RPBE run on monoclinic Ca2VWO6 (11-3) surface (space group P2_1/c) finished: H adsorption energy (RPBE) = -0.95 eV
r2SCAN+U run on rhombohedral Zn2FeGaTi2(PO4)6 (space group R3) finished: shear modulus G = 59 GPa, Young's modulus (Y) = 156 GPa
r2SCAN run on tetragonal TiGeSe (space group P4/nmm) finished: magnetic moment per atom = 0.00 Bohr magnetons per atom
r2SCAN run on alpha-tungsten monoboride (space group I4_1/amd), dilute-limit Zr incorporation finished: enthalpy of dissolution per Zr atom = -1.36 eV, solution enthalpy ΔH_sol of Zr at the solid solubility limit = 0.76 eV, Zr-induced volume change per dopant atom = 4.4 Å^3